gas-phase reaction Ti(iBu)(NMe2)3 → TiH(NMe2)3 + Me2C=CH2; r²SCAN-D4//PBE0-D3(BJ) (remark: not checked against measurements); heat of reaction at 298 K (ΔH, negative if exothermic) 104.7 kJ/mol
polar orthorhombic (Pca2_1) HfO2, Gd on 12.5% of cation sites, Ce on 6.25% of cation sites, compensating O vacancies on 3.12% of O sites, stress-free, one quasi-random Hf26Gd4Ce2O62 cell; r2SCAN (remark: not checked against measurements; the polar phase is strongly distorted); a-axis lattice parameter 5.252 Å; b-axis lattice constant 5.132 Å; c-axis length 5.143 Å
amorphous In-Ga-Zn oxide (In:Ga:Zn = 1:2:1), Zn atom (bonded to 4 O; 3.06 Å from the defect) at interstitial H (charge -1; as H on metal; nearest metals In at 1.8 Å, Ga at 2.2 Å, Ga at 2.7 Å, Zn at 3.1 Å and In at 3.1 Å); HSE06 on r²SCAN geometries (remark: such values missed their lab check; a learned potential made the glass; usually not the lowest form at this charge); ⁶⁷Zn quadrupolar coupling constant C_Q 24.3 MHz
the reaction C2H2* + O* → CHC* + OH* on Mo(110); r²SCAN+rVV10//rev-vdW-DF2 (remark: not checked against measurements); surface reaction energy ΔE, each adsorbate in its own cell 1.09 eV
bare α-quartz SiO2(0001), closed by siloxane bridges, recoil ejection of O from the surface, kick 50° from the outward normal at a random open azimuth to the O atom, which has 2 O-Si bonds to the surface and is outermost, 1.44 nm² cell at 0 K, one trajectory after a recoil of 12.07 eV; r²SCAN molecular dynamics; height gained by the oxygen atom after 6.94 fs 0.51 Å; height gained by the oxygen atom after 17.83 fs 1.05 Å; height gained by the oxygen atom after 35.72 fs 1.56 Å; height gained by the oxygen atom after 53.55 fs 2.04 Å; height gained by the oxygen atom after 71.55 fs 2.50 Å
(001)-oriented monoclinic HfO2 after surface hydroxylation (7.6 × 10¹⁴ OH/cm² in bridging sites), N atom (in C6H18HfN3; bonded to 2 C and Hf, and to Hf of the surface) of the adsorbed product of the step O-H* + Hf(NMe2)4 → O-Hf(NMe2)3* + HNMe2, coverage 0.95 per nm²; PBEsol ΔSCF on r²SCAN+rVV10 geometries (remark: its lab check passed, but had no case like this; the product may have lower forms); N 1s binding energy (referenced to the vacuum level of the adsorbate-free surface, calibrated to one measured line) 403.09 eV
the gas-phase dissociative ionization e⁻ + Ru(Me-amd) → Ru + Me-amd⁺ (rearranged) + 2 e⁻, Me-amd: N,N'-dimethylacetamidinato; CCSD(T)//ωB97X-D3(BJ) (remark: not checked against measurements; a ground state's spin is unsure; an atom's spin-orbit lowering may be too small); thermochemical threshold E_th(0 K) 11.14 eV
the gas-phase oxidative addition PtCl2(CO)2 + HI → PtHCl2I(CO)2; ωB97M-V//ωB97X-D3(BJ) (remark: this method missed its lab check on activation energies); enthalpy of activation at 298 K (singlet pathway, from separated reactants) 110.7 kJ/mol